Calculated properties

According to harmonic transition-state theory on r2SCAN+rVV10//rev-vdW-DF2, the elementary step *SiCl3OC(CH3)(CHC(CH3)(O)) → *SiCl2OC(CH3)(CHC(CH3)(O)) + *Cl over Ru/Si-terminated RuSi(110) (CsCl type) (remark: the same calculation in rev-vdW-DF2 missed its lab check on barriers) has a log10 of the backward rate constant in s⁻¹ (300 °C, per site at unit coverages) of -4.1 and a log10 of the reaction probability per collision from the gas (300 °C) of -3.3.

At the harmonic transition-state theory on optB88-vdW//rev-vdW-DF2 level, the decomposition of adsorbed SiI3N(C(CH3)(NCH(CH3)2))(CH(CH3)2) to adsorbed N,N'-diisopropylacetamidinate and adsorbed SiI3 on the silicon-terminated (111) surface of NiSi2 (iPr-amd: N,N'-diisopropylacetamidinate) (remark: the same calculation in rev-vdW-DF2 missed its lab check on barriers) shows a log10 of the backward rate constant in s⁻¹ (300 °C, per site at unit coverages) of -15.9 and a log10 of the reaction probability per collision from the gas (300 °C) of -15.2.

At the harmonic transition-state theory on RPBE//rev-vdW-DF2 level, the elementary step *BO → *B + *O on the Si-terminated tetragonal MoSi2(112) surface (remark: the surface itself rearranges; an adsorbed atom has sunk below the surface; a lower path, on which other bonds change too, may exist) shows a log10 of the backward rate constant in s⁻¹ (300 °C, per site at unit coverages) of 0.9.

At the harmonic transition-state theory on RPBE//rev-vdW-DF2 level, the reaction TiCpCl2* + AlH3Cl* → TiHCpCl2* + AlH2Cl* on Al-terminated γ-TiAl(110) (remark: a bond is so stretched that an adsorbate may be little more than its pieces; may include the slab's own magnetism; the barrier may be far too high, as the path may not begin at the reactant's lowest pose; further bonds break past the saddle) shows a log10 of the backward rate constant in s⁻¹ (300 °C, per site at unit coverages) of 7.4.

According to harmonic transition-state theory on rev-vdW-DF2, the fragmentation of surface-bound Mo(NH3)(CO)2 into surface-bound Mo(NH3)(CO) and CO on the (001) face of beta-Mo2N terminated by molybdenum and nitrogen (remark: this method missed its lab check on barriers; no saddle, as the path falls straight to the products) has a log10 of the backward rate constant in s⁻¹ (300 °C, per site at unit coverages) of 11.3.

At the harmonic transition-state theory on optB88-vdW//rev-vdW-DF2 level, AlHI(ads) → AlI(ads) + H(ads) on the Mo(110) surface (remark: the same calculation in rev-vdW-DF2 missed its lab check on barriers) shows a log10 of the backward rate constant in s⁻¹ (300 °C, per site at unit coverages) of 11.1.

According to harmonic transition-state theory on r2SCAN+rVV10//rev-vdW-DF2, the decomposition of chemisorbed or physisorbed SiH2I2 to surface-bound SiH2I and I on Co/Si-terminated CoSi(100) (remark: the same calculation in rev-vdW-DF2 missed its lab check on barriers; it probably has a faster way to split; the slab's lower magnetic state isn't used) has a log10 of the backward rate constant in s⁻¹ (300 °C, per site at unit coverages) of 6.1 and a log10 of the reaction probability per collision from the gas (300 °C) of 0.0.

At the harmonic transition-state theory on RPBE//rev-vdW-DF2 level, the bimolecular surface reaction of Al(CH3)3 and RhCl3 adsorbates to Al(CH3)3Cl and RhCl2 adsorbates on the (111) face of rhodium (remark: a pose with a barely broken bond is lower; close to its periodic image, so may depend on the cell's size; only an estimate, as no saddle converged; further bonds break past the saddle) shows a log10 of the backward rate constant in s⁻¹ (300 °C, per site at unit coverages) of 7.6.

At the harmonic transition-state theory on RPBE//rev-vdW-DF2 level, Al(CH3)Cl2* → AlCl2* + CH3* on W(110) (remark: a pose with a barely broken bond is lower; no saddle, as the path falls straight to the products) shows a log10 of the backward rate constant in s⁻¹ (300 °C, per site at unit coverages) of 10.9.

According to harmonic transition-state theory on rev-vdW-DF2, RuCl3* → RuCl2* + Cl* on the Al-terminated RuAl(100) surface (remark: this method missed its lab check on barriers) has a log10 of the backward rate constant in s⁻¹ (300 °C, per site at unit coverages) of 6.8.

According to harmonic transition-state theory on rev-vdW-DF2, SiI(CH3)3* → SiI(CH3)2* + CH3* on Cu(111) (remark: this method missed its lab check on barriers; an adsorbate has partly split; only an estimate, as no saddle converged) has a log10 of the backward rate constant in s⁻¹ (300 °C, per site at unit coverages) of 4.4.

According to harmonic transition-state theory on optB88-vdW//rev-vdW-DF2, decomposition of adsorbed Al(CH2CHCH2)(C2H5)2 to adsorbed Al(C2H5)2 and adsorbed CH2CHCH2 on Al/Co-terminated CoAl(110) (remark: the same calculation in rev-vdW-DF2 missed its lab check on barriers; the saddle has no imaginary mode on a rigid slab) has a log10 of the backward rate constant in s⁻¹ (300 °C, per site at unit coverages) of 11.1 and a log10 of the reaction probability per collision from the gas (300 °C) of 0.0.

According to harmonic transition-state theory on r2SCAN+rVV10//rev-vdW-DF2, HCl(ads) + O(ads) → OH(ads) + Cl(ads) on Si-terminated tetragonal WSi2(112) (remark: the same calculation in rev-vdW-DF2 missed its lab check on barriers; the surface itself rearranges) has a log10 of the backward rate constant in s⁻¹ (300 °C, per site at unit coverages) of -2.8.

According to harmonic transition-state theory on RPBE//rev-vdW-DF2, the reaction Ru(acac)2(CO)2* → Ru(CH3C(O)CHC(CH2)O)(acac)(CO)2* + H* on Ru(0001) (acac: acetylacetonate) has a log10 of the backward rate constant in s⁻¹ (300 °C, per site at unit coverages) of 5.4 and a log10 of the reaction probability per collision from the gas (300 °C) of -12.4.

According to harmonic transition-state theory on r2SCAN+rVV10//rev-vdW-DF2, the reaction Al(CH3)3Cl* + Rh(PF3)2* → Rh(CH3)(PF3)2* + Al(CH3)2Cl* on Al/Rh-terminated RhAl(110) (remark: the same calculation in rev-vdW-DF2 missed its lab check on barriers; only an estimate, as no saddle converged; further bonds break past the saddle) has a log10 of the backward rate constant in s⁻¹ (300 °C, per site at unit coverages) of 1.1.

According to harmonic transition-state theory on rev-vdW-DF2, SiH2I* ⟶ SiHI* + H* at the Ni-terminated (100) facet of δ-phase Ni2Si (lattice constants b < a < c) (remark: this method missed its lab check on barriers) has a log10 of the backward rate constant in s⁻¹ (300 °C, per site at unit coverages) of 10.7.